## In-Ga-Zn oxide (amorphous, 2:1:2 metal atomic ratio), Ga atom (bonded to 5 O; 3.64 Å from the defect) at an O vacancy (charge 0; the missing O was bonded to 1 In, 1 Ga and 2 Zn; nearest metals Zn at 1.6 Å, Ga at 1.8 Å, Zn at 1.8 Å, In at 2.9 Å and Zn at 3.4 Å)
HSE06 on r2SCAN geometries results
remark: such values missed their lab check; a learned potential made the glass
⁷¹Ga quadrupole coupling C_Q (eQV_zz/h): 9.9 MHz

## Hf(NMe2)4 adsorbed on hydroxylated wurtzite ZnO(0001), with 5.6 bridging OH per nm², adsorbed without dissociation, 0.92/nm²
HSE06-D3//r2SCAN+rVV10 results
remark: not checked against measurements; the slab has an unscreened polarization field; a bond of the surface opens
E_slab+ads − E_slab − E_ads,free: -3.30 eV

## pseudomorphic Os/ZrN(100) with a clean substrate surface
GGA-PBEsol results
remark: the same calculation in r2SCAN+rVV10 missed its lab check on wetting
formation energy per atom of monolayer 1 relative to the unstrained bulk metal (negative = wetting): 2.71 eV
formation energy per atom of monolayer 2 relative to the unstrained bulk metal: 0.11 eV
formation energy per atom of monolayer 3 relative to the unstrained bulk metal: 0.69 eV
formation energy of the first monolayer per unit area, from the bulk metal and the bare substrate: 4.14 J/m²
cohesive energy per atom of the first monolayer on the substrate, including film–substrate bonding, vs. free atoms (positive = bound): 6.75 eV

## conversion of adsorbed TaCl₅ and adsorbed AlH₃ into adsorbed AlH₃Cl and adsorbed TaCl₄ on Al-terminated Al₃Ta(110)
harmonic transition-state theory on RPBE//rev-vdW-DF2 results
remark: the program warned about an electronic state
log10 of the reverse rate constant in s⁻¹ at 300 °C, per site at unit coverages: -0.5

## Ru(0001) + 1.0 Cl nm⁻² (terrace), etch step *RuO + *Cl → RuOCl(g) (the Ru is an adatom, and takes Cl from the terrace), A = 1.01 nm² per surface cell
transition-state theory on r2SCAN+rVV10 results
remark: not checked against measurements; a higher saddle may lie on the way; the products lie above the transition state
log10 k for crossing the barrier at 25 °C (k in s⁻¹): 5.0
log10 k for crossing the barrier at 250 °C (k in s⁻¹): 8.5
log10 k for crossing the barrier at 600 °C (k in s⁻¹): 10.3

## O–Zr pair (neutral atoms, isolated), lowest-energy spin-unrestricted solution found
scalar-relativistic r2SCAN results
remark: spin-contaminated, so the true ground state's may differ
net unpaired electron count at an internuclear distance of 0.7 Å: 0.00
net unpaired electron count at an internuclear distance of 0.8 Å: 0.00

## gaseous PbOCl, name: chlorooxolead
ωB97X-D3(BJ) results
harmonic wavenumber of normal mode 1 of 3 in order of increasing frequency: 120 cm⁻¹
harmonic wavenumber of normal mode 2 of 3 in order of increasing frequency: 332 cm⁻¹
harmonic wavenumber of normal mode 3 of 3 in order of increasing frequency: 534 cm⁻¹

## the gas-phase dissociation ReS3⁺ → ReS2⁺ + S
ωB97M-V//ωB97X-D3(BJ) results
remark: not checked against measurements; a ground state's spin is unsure
ΔE_diss(0 K): 4.01 eV